First-principles data

| formula | system | functional | remark | result |
|---|---|---|---|---|
| amorphous InGaZnO4 with 6.9 OH per nm² | reaction O-InEt2* + H2O → O-InEt(OH)* + C2H6 (co-reactant's ligand exchange; following O-H* + InEt3 → O-InEt2* + C2H6; the grafted In is bonded to two O of the surface), 1.16 nm² cell | HSE06-D3(BJ)//r2SCAN+rVV10 | not checked against measurements; one patch of a glass that a learned potential made; other bonds change too | reaction energy (from the separated reactants to the separated products) -0.46 eV; reaction energy (from the separated reactants to the adsorbed products, before desorption) -0.82 eV; desorption energy of the gaseous product 0.36 eV |
| clean Mo(110) surface | band of the scissor of CH2 bonded to three Mo (one mode per cell) at the reacting site after the step Me* → CH2* + H* (earlier: Me is adsorbed alone), A<sub>cell</sub> = 1.1 nm² | GGA-PBEsol | such values missed their lab check in r2SCAN+rVV10; the product may have lower forms | harmonic wavenumber 1397 cm-1 |